{"compound": "low-density non-crystalline InGaZnO₄ (mass density 5.24 g/cm³)", "system": "O atom (of a hydroxyl; neighbours Zn at 1.91 Å (which has 4 O), Zn at 2.03 Å (4 O); H at 1.005 Å; 1.0 Å from the defect) at interstitial H (charge -1; as a hydroxyl; nearest metals Zn at 2.4 Å, Zn at 2.4 Å, Ga at 2.6 Å, In at 2.9 Å and In at 3.5 Å)", "method": "HSE06 on r2SCAN geometries", "remark": "such values missed their lab check; a learned potential made the glass; it may ionize in a larger cell; metals trap two of the electrons, and in HSE06 such forms are almost never as stable as charge +1", "quadrupole coupling C_Q of ¹⁷O [MHz]": 4.82, "field-gradient asymmetry η": 0.64}